crystal & symmetry & case & functional & remark & result \\
\hline
Co3NiRu & #63 & - & DFT (r2SCAN) & doubtful: it includes the strain energy of another functional's geometry & ΔE_f 0.13 eV atom⁻¹ \\
Hf3N3Zr & #160 & arsenic substitutional on nitrogen (AsN) (site 3 of 3), 1 of 12 replaced & DFT (r2SCAN) & - & DOS within ~0.4 eV of E_F 0.404 states/eV per atom \\
Cu4S5Se2Sn2TeZn2 & #1 & two widely spaced dopants & hybrid DFT (HSE06) & - & theoretical widest gap in the density of states around E_F 1.174 eV; theoretical HOMO-LUMO gap 1.174 eV; defect–defect interaction energy (negative if attractive) -0.115 eV \\
IrPt4Ni7 & P-3m1 & - & hybrid DFT (HSE06) & doubtful & ΔE_f -0.25 eV atom⁻¹ \\